DFT results

Compound, Symmetry, Case, Functional, Remark, Result
amorphous oxide of Ga and Zn in the atomic ratio 5:1, -, "O atom (bonded to 2 Ga and 1 Zn; to 3 Ga and 1 Zn without the defect; 3.19 Å from the defect) at interstitial H (charge +1; as a hydroxyl; nearest metals Ga at 2.4 Å, Ga at 2.4 Å, Ga at 2.6 Å, Zn at 2.7 Å and Zn at 3.1 Å)", r2SCAN meta-GGA, such values missed their lab check; a learned potential made the glass, C_Q(¹⁷O) 4.37 MHz; EFG tensor asymmetry 0.37
amorphous In-Ga oxide (In:Ga = 1:2), -, "O atom (bonded to 2 In and 1 Ga; 2.41 Å from the defect) at an O vacancy with one H 2.7 Å away (charge -1; as H on metal; the missing O was bonded to 1 In and 2 Ga; the metals nearest to the vacant site are Ga at 0.8 Å, In at 2.3 Å, Ga at 2.8 Å, Ga at 3.2 Å and Ga at 3.5 Å)", r2SCAN meta-GGA, "such values missed their lab check; a learned potential made the glass; metals trap two of the electrons, and in HSE06 such forms are almost never as stable as charge +1", C_Q(¹⁷O) -3.57 MHz; EFG tensor asymmetry 0.76
IrSi, Pnma, "Sn migration by the vacancy mechanism, on Si's site, paired with a vacancy of Si, axes b < a < c", PBEsol on r2SCAN geometries, not checked against measurements; an upper bound; activation energies built on it missed their lab check, "migration barrier E_m (∥ [010]) 1.57 eV; upper bound on the migration barrier for three-dimensional diffusion 2.88 eV; highest saddle-point energy for solute jumps, relative to the most stable solute–vacancy pair 0.92 eV"
reduced-density amorphous InGaZnO4 (ρ = 4.75 g cm⁻³), -, "Zn atom (bonded to 4 O; 1.98 Å from the defect) at an O vacancy (charge +2; the missing O was bonded to 1 In and 3 Zn; nearest metals Zn at 2.0 Å, Zn at 2.5 Å, In at 2.5 Å, Zn at 2.9 Å and Zn at 3.2 Å)", r2SCAN meta-GGA, "not checked against measurements; a learned potential made the glass; without the cell's charged background, about 0.2 eV higher per unit of positive charge; with the core hole its sign may differ", "Zn 1s BE shift (initial state only) vs. mean Zn BE of the defect-free film -0.07 eV; Zn 1s BE shift (initial state only, same atom, defective minus pristine) -0.26 eV"
wurtzite GaN, P63mc, "interstitial O, charge -2, C3v symmetry", RPBE at r2SCAN's lattice, -, mean O–Ga distance (defect O to 3 Ga neighbours) 1.923 Å
"ZrO2 + 12.5 at.% Ti (cation basis), orthorhombic Pbca, antipolar", -, "clamped to the polar phase's (001) plane at -2% biaxial strain, in its own lowest orientation, one quasi-random Zr28Ti4O64 cell", r2SCAN+rVV10, not checked against measurements, "energy difference from the polar Pca2_1 film, E − E_film(Pca2_1) -25.7 meV per formula unit"
"dimerized Si(100) (2×1) fully covered by OH/H pairs, one per dimer, with the OH groups in line along one side of the row", -, "C atom (in a molecule with no bond to the surface; bonded to 2 N) of intact adsorbed 1,3-dimethylimidazol-2-ylidene, coverage 0.85 per nm²", r2SCAN on r2SCAN+rVV10 geometries, "the surface is metastable, as it has a lower form; at best metastable, as a reacted form is lower; less sure, as electrons probably drifted into a level that the hole pulls down", "net Bader charge of the core-ionized carbon atom, core-hole charge included -0.05 e; Bader electron gain ΔN of the adsorbate in response to core ionization (overestimates the transferred charge) 0.16"
rutile TiO2, -, "Cr-on-Ti substitution, charge +1, spin 1/2, about C1 symmetry, nucleus: Cr with 6 O at 1.62 to 2.25 Å, part of the defect and with the most spin", HSE06 hybrid DFT, "transition-metal guests' couplings missed their lab check; the orbital term is left out, and may be large", smallest-magnitude principal HFCC A_ii(⁵³Cr) 3.17 MHz; middle ⁵³Cr hyperfine tensor eigenvalue (ordered by absolute value) -4.03 MHz; ⁵³Cr A-tensor principal component of largest magnitude 81.9 MHz; core contribution to the hyperfine constant A_iso(⁵³Cr) 65.3 MHz
"bare Ge(100), with buckled dimers (p(2×2))", -, "reaction Ti(NMe2)4 → Ti(NMe2)3* + NMe2* (dissociative adsorption), 1.28 nm² cell", rev-vdW-DF2//r2SCAN+rVV10, r2SCAN+rVV10 missed its lab check on barriers; a higher saddle may lie on the way; a more strongly bound state lies off this path; the saddle covers only a later part of the step, "forward reaction barrier from the adsorbed state 0.36 eV; E_a,overall (largest energy increase from any state to a later one) 0.36 eV"
gas-phase dissociative ionization e⁻ + TiCl3(hfac) → TiCl3⁺ + hfac + 2 e⁻, -, hfac: hexafluoroacetylacetonato, PBE0-D3(BJ)//ωB97X-D3(BJ), not checked against measurements, thermodynamic threshold energy at 0 K 12.67 eV
wurtzite InN, -, "W-on-In substitution, charge +3, no free-carrier scattering, 1e20 defects/cm³, averaged over directions", HSE06 (partly with r2SCAN force constants) + T-matrix and Boltzmann transport, "the same calculation in r2SCAN missed its lab check on dopants that give free carriers; the defect's scattering is probably a little low; from a small supercell, whose images affect the defect strongly", lattice thermal conductivity reduction at 300 K 59 %; increase in thermal resistivity at 300 K 11 m K/kW
CF3CO adsorbed on Ir(111) with an I precoverage of 2.9 nm⁻², -, 1.03 nm² cell, optB88-vdW//rev-vdW-DF2, the same calculation in rev-vdW-DF2 missed its lab check on clean surfaces, "E_form using H2O, CH4, HF and H2 gases as references 3.41 eV; change in adsorbate binding energy from the clean surface (positive = weakened, negative = strengthened) -0.08 eV"
HfZrO4, Pc, "La on Hf's site next to W on Hf's site, polar orthorhombic phase, Hf and Zr in alternate (001) planes, charge -2, spin 3/2, about C1 symmetry", r2SCAN on HSE06 geometries, -, N↑ − N↓ summed over all Hf atoms 0.04 electrons; N↑ − N↓ summed over all La atoms 0.01 electrons; N↑ − N↓ summed over all O atoms 0.64 electrons; N↑ − N↓ summed over all W atoms 2.12 electrons; N↑ − N↓ summed over all Zr atoms 0.19 electrons
the reaction O3* → O2* + O* on Rh(111) precovered with 9.9 O per nm², -, 1.01 nm² cell, RPBE//rev-vdW-DF2, "the layer rearranges into a higher form than its reference, and a lower one may exist; the saddle has no imaginary mode on a rigid slab; the search may have missed a lower arrangement of the layer", "E_a,rev (from separately adsorbed products) 1.38 eV"
amorphous Si4O5N2 network, -, "reaction Si-N + HCl → Si-Cl + H-N of one molecule with one Si-N bond, at one 1.73 Å bond picked as typical, with the attacked Si bonded to 2 O and 2 N, and the leaving N to 3 Si at angles of 123° and 125° to the bond", transition-state theory on r2SCAN+rVV10, "not checked against measurements; a learned potential made the glass; rough, as the saddle's unstable mode wasn't resolved; the attacked bond doesn't fully break; a higher saddle may lie on the way; no tunnelling or back reaction", "log₁₀ A (pre-exponential factor A in s⁻¹, with zero-point correction, 900 °C) 12.5"
Pt substituting for W in amorphous W36Si14N50, -, mean over sites, RPBE on r2SCAN geometries, not checked against measurements; a learned potential made the glass; other atoms move most in some hops; some hops don't start from their lowest state; only 2 sites gave a value; sites were chosen for an easy hop of the host's atom, energy barrier for hopping into an adjacent W vacancy 0.89 eV
amorphous In-Ga-Zn oxide (In:Ga:Zn = 3:2:1), -, "O atom (bonded to 2 In and 1 Zn; 3.96 Å from the defect) at an O vacancy holding one H (charge +1; as H on metal; the missing O was bonded to 1 In, 1 Ga and 2 Zn; nearest metals In at 2.0 Å, Zn at 2.1 Å, Zn at 2.3 Å, Ga at 2.5 Å and In at 3.6 Å)", LAK on r2SCAN geometries, such values missed their lab check; a learned potential made the glass; includes a lasting rearrangement of the glass, C_Q(¹⁷O) 3.73 MHz
hydroxylated wurtzite ZnO(0001) (5.6 bridging OH/nm²), -, "Cl atom (in Cl4Ta; bonded to Ta; Cl-Ta 2.42 Å) of reacted TaCl5 (split into Cl4Ta (on O and Zn) and Cl (on Zn)), coverage 0.92 per nm²", r2SCAN+rVV10, the slab has an unscreened polarization field; other products may be lower, height relative to the topmost heavy atom of the surface before adsorption 3.3 Å
amorphous oxide with a metal composition of In:Ga:Zn = 2:1:2, -, "O atom (neighbours Ga at 1.84 Å (which has 4 O), Zn at 2.02 Å (5 O), Zn at 2.04 Å (4 O); 2.44 Å from the defect) at interstitial H (charge -1; as H on metal; nearest metals Zn at 1.7 Å, Ga at 2.0 Å, Zn at 2.0 Å, Ga at 3.1 Å and Zn at 3.2 Å)", LAK ΔSCF on r2SCAN geometries, "not checked against measurements; a learned potential made the glass; usually not the lowest form at this charge; without the cell's charged background, about 0.2 eV higher per unit of positive charge", "O 1s chemical shift in binding energy, referenced to the average of all O sites in the defect-free film -0.68 eV"
interstitial O near the interface of SiO2 on the polar faces of 4H-SiC, -, "0.3 Å into the 4H-SiC from interface 1, the Si face, (0001), of 4H-SiC against SiO2, bonded to 1 C + 1 Si at charge 0, bonded to 2 Si at charge -2", TASK, one site in one model; the defect moves or rebonds away from this site; its depth differs with its charge; the same calculation in HSE06 missed its lab check, "E_t − E_v (0/-2), 4H-SiC 1.86 eV"
intermetallic PtAl2, #225, "freestanding nanowire (growth direction [100], diameter 1.15 nm), 36 atoms per repeat, as Al24Pt12, 300 K, current along the wire", PBEsol on rescaled r2SCAN geometries, not checked against measurements; partly reconstructed from the ideal cut, conductance in the ballistic limit (Fermi energy shifted by -0.2 eV) 5.54 G₀; conductance in the ballistic limit (Fermi energy shifted by -0.1 eV) 5.37 G₀; conductance in the ballistic limit (Fermi energy shifted by +0.1 eV) 5.36 G₀; conductance in the ballistic limit (Fermi energy shifted by +0.2 eV) 5.96 G₀
wurtzite AlN, P63mc, "Y on Al's site, net spin 1 μB at charge +1 and 0 μB at charge 0", r2SCAN + one-dimensional multiphonon theory with HSE06 coupling, "one charge would lose its carrier to a band; such values missed their lab check badly, and real capture can be far faster", "direct multiphonon-emission cross section for valence-band hole capture at 300 K, q = 0 9.5e-21 cm²"
bond cleavage in CH3CH2OH* to yield CH3CH2O* and H* on Ru(0001) with an acetylacetonate adlayer of 2.5 ligands nm⁻², -, "1.59 nm² cell, acac: acetylacetonate", optB88-vdW//rev-vdW-DF2, "the same calculation in rev-vdW-DF2 missed its lab check on clean surfaces' barriers; an adsorbed state may be short-lived; the barrier may be too high, as the path starts above the reactants' lowest state", "E_a,rev (from separately adsorbed products) 1.36 eV"
a Ga vacancy near the interface of Al2O3 on As-terminated In0.5Ga0.5As(001), -, "2.4 Å into the In0.5Ga0.5As from interface 1, the upper As-terminated (001) face of In0.5Ga0.5As against Al2O3, at a site bonded to 4 As", HISS, one site in one model; a metastable level in HSE06; includes a wider rearrangement of the stack; the carrier is trapped on other atoms nearby; not converged with the cell's size; the same calculation in HSE06 missed its lab check, Fermi level position above the In0.5Ga0.5As VBM where the stable charge state changes between -2 and -3 0.77 eV